DFT results

compound; case; functional; Al kinetic energy perpendicular to the surface at 4.59 fs [eV]; Al kinetic energy perpendicular to the surface at 9.53 fs [eV]; Al kinetic energy perpendicular to the surface at 14.11 fs [eV]; Al kinetic energy perpendicular to the surface at 20.33 fs [eV]; Al kinetic energy perpendicular to the surface at 27.47 fs [eV]; Al kinetic energy perpendicular to the surface at 33.87 fs [eV]
bare α-Al2O3(1-102); recoil ejection of Al from the surface, kick along the outward normal to the Al atom, which has 5 Al-O bonds to the surface and lies 0.41 Å below the highest atom, 1.22 nm² cell at 0 K, one trajectory after a recoil of 19.8 eV; r2SCAN molecular dynamics; 18.12; 14.69; 11.84; 8.64; 6.99; 6.07